We ran G₀W₀@r²SCAN on AgIn$_{2}$AsS$_{2}$ (Cc) (start: r²SCAN, carriers: electrons) and found that its electron effective mass m* from single-shot GW along the axis of smallest mass is 0.10 m₀, its G0W0 electron effective mass along the heaviest direction is 0.12 m₀, its assured electron density-of-states effective mass (G0W0) is 0.11 m₀, its n-type Fermi surface complexity factor N$_{v}$*K* from G0W0 is 0.9 and its assured electron complexity factor (G0W0) is 0.9.

We ran G₀W₀@r²SCAN on BiTiNbO6 (Pna21) (start: r²SCAN, carriers: electrons) and found that its electron effective mass m* from single-shot GW along the axis of smallest mass is 1.34 m₀, its G0W0 electron effective mass along the heaviest direction is 6.09 m₀, its assured electron density-of-states effective mass (G0W0) is 4.18 m₀, its n-type Fermi surface complexity factor N$_{v}$*K* from G0W0 is 2.8 and its assured electron complexity factor (G0W0) is 2.8.